Simulation summary

formula & space group & functional & maximum ρλ over the transport axes [×10⁻¹⁶ Ω m²] & charge-current spin polarization Pj [%] \\
\hline
Sr2Ni3RhGe4 & P-4m2 & r2SCAN meta-GGA & 34.4 & 8 \\